PBEsol on HSE06 geometries gives a Ni atom occupying a Sn lattice site (Ni_Sn) in rutile SnO2 (charge -2, spin 1, about D2h symmetry, nucleus: Sn with 6 O at 1.99 to 2.09 Å, 3.67 Å from the atom with the most spin, mean of 4 alike) (remark: not a gapped ground state in this method) an atomic spin population (Voronoi partitioning) of -0.001 electrons. transition-state theory on HSE06-D3(BJ)//r2SCAN+rVV10 gives the reaction N-H* + SiH2(NEt2)2 → N-SiH2(NEt2)* + HNEt2 (first ligand exchange) on α-cristobalite SiO2(101) surface with 4.9 NH2/nm² (in-plane supercell area of 1.63 nm²) (remark: r2SCAN+rVV10 missed its lab check on barriers; the surface is metastable, as it has a lower form) a base-10 logarithm of the forward reaction rate constant (s⁻¹) from the adsorbed complex at 100 °C of -6.3, a base-10 logarithm of the forward reaction rate constant (s⁻¹) from the adsorbed complex at 200 °C of -2.4, a base-10 logarithm of the forward reaction rate constant (s⁻¹) from the adsorbed complex at 300 °C of 0.2 and a base-10 logarithm of the forward reaction rate constant (s⁻¹) from the adsorbed complex at 400 °C of 2.0. RPBE predicts that Ge at the coincidence interface of Mo(110) with bcc Ta(110) (one solute atom per 0.63 nm², matched at 9:8 surface cells, rotated by 19.5°, Ta strained by 1.1% and 1.1%) (remark: not checked against measurements; an idealized interface, with no sites tried inside the Ta; an atom of the conductor has entered the other material) has a segregation energy at the most stable site, relative to a substitutional site in bulk Mo (negative = favorable segregation) of -0.79 eV. rev-vdW-DF2 predicts that BH3* → BH2* + H* on Mo(110) already carrying 10.7 × 10¹⁴ O adatoms/cm² (in-plane cell area 1.12 nm²) (remark: this method missed its lab check on clean surfaces' barriers; the layer has a lower arrangement that the search missed; the layer rearranges into a higher form than its reference, and a lower one may exist; any barrier to entering the layer is left out) has an E_TS relative to the gas-phase reactant of -2.07 eV. r2SCAN+rVV10 predicts that the etch reaction LaF3(s) + 2 PEt3(g) → LaF3(PEt3)2(g) of bulk solid LaF3 (P-3c1) has an energy change of the overall reaction per etched atom of 2.81 eV. transition-state theory on RPBE with PBEsol's prefactor predicts that a single Mo adatom on two layers of pseudomorphic Co on Rh(111) (remark: not checked against measurements; it's partly embedded in the top layer; functionals disagree on its spin; the added element's arrangement is assumed) has a jump rate per path along the easiest diffusion direction at 25 °C of 600 s⁻¹, a jump rate per path along the easiest diffusion direction at 100 °C of 56000 s⁻¹, a jump rate per path along the easiest diffusion direction at 250 °C of 1e+07 s⁻¹ and a jump rate per path along the easiest diffusion direction at 400 °C of 1.8e+08 s⁻¹. BEEF-vdW on rescaled rev-vdW-DF2 geometries gives outward migration of fluorine at the Co/Si-terminated (110) surface of CoSi2 (fluorine at 1.2 atoms per nm², moving from its lowest energy minimum at depths of 2.15 to 4.3 Å to its lowest at depths up to 2.15 Å) (remark: not checked against measurements; not the effective barrier, as the route passes a lower minimum that would trap the atom) an energy of the saddle point relative to the starting site, without zero-point energy of 0.63 eV. ωB97M-V/SMD//B3LYP-D4 predicts that the first transition structure in the reaction where H3PO4 cleaves the Si–N bond of SiF3–NHSiH3 (a molecular model of silicon nitride) in water (2 further explicit waters, etchant at 1 mol/L, associative path; at this point: Si-O forms) has a Wiberg bond index of the Si–N bond to the leaving group of 0.86, a q_IAO(central Si) of 2.05 e, an IAO-derived partial atomic charge on the N being displaced of -1.21 e and a Wiberg bond order (WBO) of the forming silicon–oxygen bond of 0.10. DFT (r2SCAN) predicts that a Li–Sc defect pair (Li_Ga–Sc_Ga) in GaN (charge -2, Cs symmetry, local vibrational mode: the 9th highest of 9, in a phonon gap) (remark: its lab check passed, but had no case like this) has a harmonic vibrational frequency of 416 cm-1, a vibrational frequency in the harmonic approximation with lithium-6 rather than lithium-7 in the defect centre of 425 cm-1 and a harmonic wavenumber after ¹⁴N → ¹⁵N isotope substitution at an N site 2.05 Å from the defect Li atom of 412 cm-1. ωB97M-V//ωB97X-D3(BJ) predicts that the gas-phase dissociation S(NHMe)(NEtMe)⁻ (in loosely held pieces) → S(NHMe) + NEtMe⁻ (remark: not checked against measurements; the ion is at best metastable) has a dissociation energy at 0 K of 1.00 eV. HISS predicts that Ti_Si near the interface of SiO2 with the polar (0001) and (000-1) faces of 4H-SiC (in 4H-SiC, 1.3 Å from C-face SiO2/4H-SiC(000-1) interface 2, site coordinated by 4 C) (remark: one site in one model; shallow levels aren't counted; includes a wider rearrangement of the stack; its depth differs with its charge) has a stable charge state in the p-type limit (E_F at the top of the 4H-SiC valence band) of 1 e and a most stable charge state when E_F lies at the CBM of 4H-SiC of -2 e. r2SCAN on HSE06 geometries gives a Cl–Ga defect pair (Cl_C–Ga_Si) in 4H-SiC (4H polytype, charge -1, spin 1/2, on the hexagonal site of C and the hexagonal site of Si, about C1 symmetry, nucleus: C with 4 Si at 1.87 to 1.90 Å, 4.38 Å from the atom with the most spin) an atomic spin population (Voronoi partitioning) of 0.015 electrons. ωB97M-V/C-PCM//B3LYP-D4 predicts that acid hydrolysis of the Si–O bond in the SiO2 cluster model Si(OSiH3)F2-OSiH3 by aqueous H3O⁺ (1 extra explicit H2O, etchant concentration 1 mol/L, stepwise via adduct) (remark: this method missed its lab check; with so few waters the separated reactants lie too high, so the etchant seems too reactive) has a ΔG for forming the fourth intermediate, an adduct, from the isolated reactants at 25 °C of 91.2 kJ mol⁻¹, a Gibbs free energy of the fifth intermediate (adduct) relative to the separated reactants at 25 °C of 90.2 kJ mol⁻¹, a TS4 Gibbs energy ΔG referenced to the separate reactants at 25 °C (Si–O bond rupture) of 88.9 kJ mol⁻¹ and a ΔG of the product complex vs. separated reactants (25 °C) of 64.7 kJ mol⁻¹. r2SCAN-D4/SMD//B3LYP-D4 predicts that Sc–O bond cleavage in ScCl2(H2O)-OSc(OH)2(H2O) (a cluster model of Sc2O3) by F⁻ in aqueous solution (plus 3 explicit H2O, etchant conc. 1 M, route beginning with attachment of the incoming group to the metal) (remark: this method missed its lab check; the change with temperature is unreliable; another path, with a much lower barrier, may be taken instead; the metal has fewer neighbors than in many solids, so may react far more easily than its film; the metal may hold too few waters; ωB97M-V's barriers on metals are below measured ones; forms with a further bridge, which can be much lower, were left out) has a log10 k (Eyring, per bond, k in s⁻¹, 80 °C, 1 M etchant) of 6.6. DFT (PBEsol) gives the band of the bend of GeH bonded to three Ge (2 modes per cell) at the reacting site before the step S-H* + MoO2Cl2 → S-MoO2Cl* + HCl on dimerized Ge(100)-(2×1) slab with one Ge–SH and one Ge–H bond per dimer (all Ge–SH on the same side of the row) (in-plane cell area of 1.3 nm²) (remark: not checked against measurements; rough, from few k-points) a per-cell infrared absorption intensity summed over x and y in the surface plane of 1100 km/mol. harmonic transition-state theory on r2SCAN+rVV10//rev-vdW-DF2 gives the decomposition of chemisorbed or physisorbed Al(CH3)2Cl2 to surface-bound Al(CH3)2Cl and Cl on Al/Ru-terminated RuAl(110) (remark: the same calculation in rev-vdW-DF2 missed its lab check on barriers; no saddle was found on the path; the slab's lower magnetic state isn't used; further bonds break past the saddle) a log10(k_rev/s⁻¹) at 300 °C, per site at unit coverages of 9.7. LAK on r2SCAN geometries gives an In atom (bonded to 6 O at 2.16 to 2.50 Å) in amorphous In-Ga-Zn-O (In:Ga:Zn = 1:2:1) (quenched structure 7, no defects) (remark: such values missed their lab check, which had only other elements; a learned potential made the glass) a ¹¹⁵In quadrupolar coupling constant C_Q of 122 MHz. DFT (r2SCAN) predicts that an O atom (bonded to 2 In, 1 Ga and 1 Zn; 3.36 Å from the defect) at interstitial H (charge +1; as a hydroxyl; nearest metals Ga at 2.4 Å, Zn at 2.4 Å, Ga at 2.9 Å, Zn at 3.0 Å and In at 3.3 Å) in amorphous In-Ga-Zn-O (In:Ga:Zn = 2:1:2) (remark: not checked against measurements; a learned potential made the glass; without the cell's charged background, about 0.2 eV higher per unit of positive charge; with the core hole its sign may differ) has an O 1s binding energy shift in the initial-state approximation, relative to the O mean in the pristine film of 0.43 eV and an initial-state O 1s core-level binding energy shift relative to the same atom in the defect-free structure of 0.01 eV. hybrid DFT (HSE06) gives a Si–vacancy defect pair (Si_Zr–V_O) in monoclinic ZrO2 (P21/c) (charge +1, spin 1/2, on the O site with 3 Zr at a mean 2.09 Å, about C1 symmetry, nucleus: Zr with 6 O at 2.03 to 2.29 Å, with the most spin) (remark: this charge is never the stable one) an atomic spin population (Voronoi partitioning) of 0.328 electrons, a PAW-sphere s spin population of the atom of 0.035 electrons, an integrated p spin density inside the atomic PAW sphere of 0.008 electrons, a d contribution to the site's PAW-sphere spin magnetisation of 0.131 electrons and a f-electron spin density integrated over the atomic PAW sphere of 0.001 electrons. r2SCAN-D4/SMD//B3LYP-D4 predicts that H3PO4-promoted Si–N hydrolysis of the silicon nitride model cluster SiF3-NHSi(OH)3 in water (3 added explicit waters, c(etchant) = 1 mol/L, along the associative path) (remark: this method missed its lab check; ωB97M-V's Si-N barriers are far below those from measured etch rates) has a largest free energy barrier at 25 °C measured from the reactants or any preceding minimum of 57.4 kJ mol⁻¹ and a log10 k (Eyring, per bond, k in s⁻¹, 25 °C, 1 M etchant) of 2.7. optB88-vdW//rev-vdW-DF2 predicts that SiH3SiH2SiH2 adsorbed on Ru/Si-terminated CsCl-type RuSi(110) precovered with 12.3 O per nm² (0.97 nm² cell) (remark: the same calculation in rev-vdW-DF2 missed its lab check on clean surfaces; the surface itself rearranges; the layer rearranges into a lower form than its reference; an adsorbate has partly split; the search may have missed a lower arrangement of the layer; may include a further rebuilding of the surface) has an adsorption energy penalty vs. the clean surface (positive = weaker binding) of 2.75 eV. transition-state theory with Eckart tunneling on PBE0-D3(BJ)//ωB97X-D3(BJ) predicts that the gas-phase oxygen transfer IrH(PF3)3 + N2O → IrH(O)(PF3)3 + N2 (remark: the same calculation in ωB97M-V missed its lab check on rates; needs a change of spin, so may be far slower; strong spin-orbit coupling is left out; a far lower saddle may exist) has a log10 of the singlet-channel high-pressure limiting rate coefficient in cm³ molecule⁻¹ s⁻¹ at 100 °C of -36.9, a log10 of the singlet-channel high-pressure limiting rate coefficient in cm³ molecule⁻¹ s⁻¹ at 200 °C of -32.0, a log10 of the singlet-channel high-pressure limiting rate coefficient in cm³ molecule⁻¹ s⁻¹ at 300 °C of -28.8 and a log10 of the singlet-channel high-pressure limiting rate coefficient in cm³ molecule⁻¹ s⁻¹ at 400 °C of -26.5. DFT (PBEsol) predicts that a Ni atom occupying a Ga lattice site (Ni_Ga) in GaAs (charge state 0, 3 unpaired spins) (remark: from a small supercell, whose images affect the defect strongly; sensitive to a small gap between the defect's levels) has a k_stretch(Ni–As) for the 4 nearest As atoms of 5.6 eV/Å². hybrid DFT (HSE06) gives Cr on Al's site in wurtzite AlN (P63mc) (net spin 2 μB at charge +1 and 3 μB at charge 0) (remark: such values missed their lab check) a reorganization energy in charge state +1, from the optimized geometry of charge state 0 of 0.87 eV, a Huang–Rhys factor in charge state +1, starting from the geometry of charge state 0 of 11, an effective vibrational quantum ħΩ at charge +1 along the generalized coordinate Q between charge states +1 and 0 of 74 meV, a reorganization energy in charge state 0, from the optimized geometry of charge state +1 of 0.90 eV, a Huang–Rhys factor in charge state 0, starting from the geometry of charge state +1 of 12 and an effective vibrational quantum ħΩ at charge 0 along the generalized coordinate Q between charge states +1 and 0 of 71 meV.